DFT results

When rhombohedral MoCu (space group R-3m, rhombohedral) is calculated with EAM (force field), the C44 is 25.48 GPa, the Voigt-Reuss-Hill Poisson ratio ν_VRH is 0.389, the longitudinal sound velocity vl (polycrystalline) is 3.937 km s⁻¹, the aggregate shear-wave velocity VS is 1.680 km s⁻¹ and the elastic Debye temperature θD is 228.0 K.
We ran DFT (PBEsol) on rhombohedral BaSrAsI (space group R3m, rhombohedral) and found that its volumetric mass density is 4.707 g/cc, its mean NN distance is 3.225 angstrom, its lattice constant a is 4.668 angstrom, its lattice parameter c is 23.94 angstrom and its average nearest-neighbor distance at the 6-coordinate As site is 3.147 angstrom.
When monoclinic Mg4SnSiO8 (space group P2/m, monoclinic) (at 6 GPa) is calculated with DFT (PBE), the longest center-to-vertex distance in the Mg coordination polyhedron is 2.271 angstrom and the volume change is -4.494 %.
We ran PET-OMat-S (machine-learned potential) on HfTi2W3N6 (space group P3m1) and found that its enthalpy of formation is -0.87 eV atom⁻¹.
We ran EAM (force field) on cubic FeCoNiPb (space group F-43m, cubic) (remark: without LO-TO splitting) and found that its highest phonon wavenumber at q = 0 (without LO–TO splitting) is 179 cm-1.
When a 2D form of In5GaS6 (on the lattice of In5GaSe6) is calculated with HSE06@PBE (remark: doubtful), the electron affinity is 4.65 eV.
When tetragonal TiZn2 (space group I4/mmm, tetragonal) is calculated with DFT (r2SCAN) (remark: doubtful: it includes the strain energy of another functional's geometry), the enthalpy of formation is -0.20 eV atom⁻¹.
We ran AM05 on rhombohedral LiFe2CuO6 (space group R32, rhombohedral) (remark: not the ground state) and found that its largest local magnetic moment (spin contribution) is 1.936 μB.